DFT results

Within HSE06-D3(BJ)//r2SCAN+rVV10, the etch step (*O)SiF3 + FNO(g) → *ONO + SiF4(g) (FNO breaking the last Si-O back bond; once the site has reacted with 2 HF) on SiO$_{2}$ (amorphous, OH surface density 4.1/nm²) (at the Si that starts bonded to F at 1.56, F at 1.57, F at 1.57 and O at 1.60 Å, whose 1.60 Å bond breaks, 1.45 nm² cell) (remark: not checked against measurements; one patch of a glass that a learned potential made; one site of one small amorphous model; the surface is metastable, as it has a lower form) is found to have an energy of adsorption before reaction (negative = favourable) of -0.33 eV, a ΔE (separated reactants → separated products) of 0.03 eV, a final-state energy relative to the separated reactants (products still adsorbed) of -0.03 eV and an E$_{des}$ of the gaseous product of 0.06 eV.
The reaction HfCl4 → HfCl3* + Cl* (dissociative adsorption) on adsorbate-free monoclinic HfO$_{2}$(-111) (1.31 nm² cell) was studied in rev-vdW-DF2//r2SCAN+rVV10 (remark: not checked against measurements), where its ΔE$_{ads}$ before reaction (negative if bound) equals -2.89 eV and its reaction energy from separated reactants to product equals -2.57 eV.
The reaction Al(CH3)3(g) → Al(CH3)2* + CH3* (dissociative adsorption) at two neighbouring top atoms (bare C and bare C) on otherwise H-covered 4H-SiC(000-1) (0.98 nm² cell) was studied in r2SCAN+rVV10 (remark: not checked against measurements), where its ΔE$_{ads}$ before reaction (negative if bound) equals -0.97 eV and its reaction energy from separated reactants to product equals -4.10 eV.
Within rev-vdW-DF2//r2SCAN+rVV10, the reaction Cl(g) + H* → HCl(g) (abstraction by a radical) at a surface Si atom on Si(001) surface with a 2×1 surface unit cell and H termination (2.36 nm² cell) (remark: not checked against measurements; an electron probably moves on adsorption; other bonds change too; the surface has already gained unpaired spins) is found to have a ΔE$_{ads}$ before reaction (negative if bound) of -1.81 eV.
Within RPBE//r2SCAN+rVV10, the reaction N2H4(g) → N2H3* + H* (dissociative adsorption; N2H3 goes to the Al rest atom and H to the Al adatom) at an adatom and the nearest rest atom (bare Al and bare Al) on clean Al-adatom AlN(0001)-(2×2) surface (1.00 nm² cell) (remark: not checked against measurements) is found to have a ΔE$_{ads}$ before reaction (negative if bound) of -1.23 eV and a reaction energy from separated reactants to product of -1.64 eV.
Within r2SCAN+rVV10, the ligand transfer F* + HCl → Cl* + HF, which hands Cl to a top Si atom (originally bonded to 3 N and 1 F) on β-Si$_{3}$N$_{4}$(0001) at a coverage of 6.0 F nm⁻² plus 6.0 NH nm⁻² (1.50 nm² cell) (remark: not checked against measurements) is found to have an adsorption energy of the reactant in the initial state, negative when bound of -0.26 eV, a ΔE$_{rxn}$ (separated reactants → separated products) of 0.66 eV, an E(adsorbed products) − E(separated reactants) of 0.37 eV and an energy change on desorption of the gaseous product of 0.29 eV.
Within r2SCAN+rVV10, the etch step (*O)(*Si)(*SiH)SiF + HF(g) → (*O)(*Si)SiF2 + *SiH2 (HF breaking the Si-Si dimer bond; O inserted in one of its back bonds) on Si(100) 2×1 with both atoms of every dimer bearing one H (1.18 nm² cell) (remark: not checked against measurements) is found to have an adsorption energy of the reactant in the initial state, negative when bound of -0.37 eV and a reaction energy relative to the separated reactants of -1.93 eV.
Within r2SCAN+rVV10, the reaction GaCH3(g) + H* → GaH(CH3)* (insertion in a surface bond) at a surface P atom on H-covered GaP(001)-2×2 (one H on each dimer, 1.18 nm² cell) (remark: not checked against measurements) is found to have a ΔE$_{ads}$ before reaction (negative if bound) of -0.89 eV and a reaction energy from separated reactants to product of -1.81 eV.